## AuCuSn2 (P-3m1)
LAK results
N(E) within ~0.2 eV of EF: 0.297 states/eV per atom
mean magnitude of the group velocity on the Fermi surface: 12.22 10⁵ m/s

## lead germanide (PbGe2) (P-3m1, no. 164), with the lattice vectors of SnGe2
DFT (LDA) results
N(E) within ~0.2 eV of EF: 0.086 states/eV per atom

## NbOS, sheet, biaxially strained in plane by +1.2%
DFT-PBE results
N(E) within ~0.2 eV of EF: 1.206 states/eV per atom
strain energy Es: 4.783 meV atom⁻¹
mean in-plane stress (σxx + σyy)/2 (negative in compression): 2.279 N/m

## titanium disulfide (P-3m1, no. 164)
DFT (LDA) results
remark: doubtful
N(E) within ~0.2 eV of EF: 0.207 states/eV per atom

## intermetallic SmPd2Ga2 (I4/mmm, no. 139), -0.8% strain applied along the [100] axis
DFT-PBE results
N(E) within ~0.2 eV of EF: 1.979 states/eV per atom
DOS spin polarization near EF: 68.76 %
largest atomic spin magnetic moment: 5.449 μ_B
strain energy Es: 0.140 meV atom⁻¹
stress along the uniaxial loading direction (positive for tension): -0.223 GPa

## ordered Cd0.1Zn0.9 (Amm2, no. 38), +1.5% (001) biaxial strain, out-of-plane dimension fixed
DFT-PBEsol results
remark: doubtful: the k-mesh, or the interpolation on it, may be too coarse
N(E) within ~0.2 eV of EF: 0.264 states/eV per atom

## Ca2In3As3 (P4mm)
DFT-PBEsol results
N(E) within ~0.2 eV of EF: 0.283 states/eV per atom
Hill shear modulus: 21.16 GPa
aggregate Young's modulus Y (VRH): 54.70 GPa
elastic constant C11: 72.98 GPa
elastic constant C12: 48.28 GPa
elastic constant C13: 25.38 GPa

## ReB2-type RuB2 (P63/mmc)
DFT-PBEsol results
N(E) within ~0.2 eV of EF: 0.349 states/eV per atom

## Zr2Cr2WRe (C2/m), on the lattice of Zr2V2WRe
DFT-PBEsol results
N(E) within ~0.2 eV of EF: 0.610 states/eV per atom

## nickel indium antimonide (Ni2InSb) (P21, no. 4)
DFT-PBE results
N(E) within ~0.2 eV of EF: 0.476 states/eV per atom

## silicon carbide (P63/mmc, no. 194), under an applied pressure of 10 GPa
DFT-r2SCAN results
N(E) within ~0.2 eV of EF: 0.062 states/eV per atom
enthalpy relative to the zinc-blende phase: 738.9 meV atom⁻¹

## intermetallic YAg2 (P6/mmm, no. 191)
DFT-PBEsol results
N(E) within ~0.2 eV of EF: 0.706 states/eV per atom
mean magnitude of the group velocity on the Fermi surface: 5.029 10⁵ m/s
Hill shear modulus: 23.53 GPa
aggregate Young's modulus Y (VRH): 64.06 GPa
elastic constant C11: 139.1 GPa
elastic constant C12: 98.83 GPa

## intermetallic AuGa3 (Pm-3n, no. 223), under an applied pressure of 10 GPa
r²SCAN+SOC results
remark: doubtful
N(E) within ~0.2 eV of EF: 0.358 states/eV per atom

## Hf4ZnSi (I422)
DFT-PBE results
N(E) within ~0.2 eV of EF: 1.023 states/eV per atom

## intermetallic PdPt3 (R-3m, no. 166)
WC results
N(E) within ~0.2 eV of EF: 1.801 states/eV per atom
mean magnitude of the group velocity on the Fermi surface: 3.677 10⁵ m/s

## intermetallic FeCoPtNi (Pmmm, no. 47), +3% shear, axes [010] and [100]
WC results
N(E) within ~0.2 eV of EF: 0.713 states/eV per atom
mean magnitude of the group velocity on the Fermi surface: 3.564 10⁵ m/s
DOS spin polarization near EF: -40.30 %
largest atomic spin magnetic moment: 2.870 μ_B

## ordered CrS0.5Se0.5 (P4mm, no. 99)
DFT (LDA) results
N(E) within ~0.2 eV of EF: 0.846 states/eV per atom
mean magnitude of the group velocity on the Fermi surface: 2.329 10⁵ m/s
DOS spin polarization near EF: 37.52 %
largest atomic spin magnetic moment: 0.294 μ_B

## 3C-silver
DFT (LDA) results
N(E) within ~0.2 eV of EF: 0.256 states/eV per atom
mean magnitude of the group velocity on the Fermi surface: 14.39 10⁵ m/s

## WCrGe2Si2 (Amm2, no. 38), under biaxial strain of +3% in the (001) plane
WC results
remark: doubtful
N(E) within ~0.2 eV of EF: 0.188 states/eV per atom

## GdCo2Si2 (I4/mmm), -1.2% uniaxial strain along [001]
DFT-PBE results
N(E) within ~0.2 eV of EF: 0.657 states/eV per atom
DOS spin polarization near EF: 12.38 %
largest atomic spin magnetic moment: 6.795 μ_B
strain energy Es: 1.202 meV atom⁻¹
stress along the uniaxial loading direction (positive for tension): -2.018 GPa

## RuRhCo2 (P3m1), +1.5% biaxial strain in the (0001) plane, other dimensions held
DFT-PBEsol results
N(E) within ~0.2 eV of EF: 1.088 states/eV per atom
mean magnitude of the group velocity on the Fermi surface: 3.537 10⁵ m/s
DOS spin polarization near EF: -9.85 %
largest atomic spin magnetic moment: 1.709 μ_B
mean in-plane normal stress in the tension-positive convention: 8.931 GPa

## SbAl2BN4 (Cm, no. 8), under an applied pressure of 5 GPa
optB88-vdW results
N(E) within ~0.2 eV of EF: 0.111 states/eV per atom

## intermetallic AuIn3 (P63/mmc, no. 194)
DFT-PBE results
remark: doubtful
N(E) within ~0.2 eV of EF: 0.436 states/eV per atom

## manganese nickel selenide (MnNiSe2) (P-3m1, no. 164), with the lattice vectors of FeNiSe2
PBE+SOC results
N(E) within ~0.2 eV of EF: 0.618 states/eV per atom
mean magnitude of the group velocity on the Fermi surface: 2.939 10⁵ m/s
largest atomic spin magnetic moment: 2.896 μ_B